compound	case	method	remark	result
free-standing Hf0.5Zr0.5O2 slab (parent phase: polar orthorhombic Pca21, orientation: (011), cation layers: 8)	P ∥ c, alternating Hf/Zr planes, 3 HF(ads)/37 Å² on each face	r²SCAN+rVV10	not checked against measurements; includes the effect of the field from its faces' net charge; the bare film is only metastable	binding energy per adsorbed HF relative to the pristine film (negative for favorable binding) -2.115 eV
cubic-derived (Fm-3m) HfO2 (100) film with 6 layers of metal ions and vacuum on both sides	H2O uptake: 1 per 25 Å² per face	r²SCAN+rVV10	this method missed its lab check; the film left that phase as it relaxed, and what it became depends on the search; the bare film was held to its symmetry	binding energy per adsorbed H2O relative to the pristine film (negative for favorable binding) -4.643 eV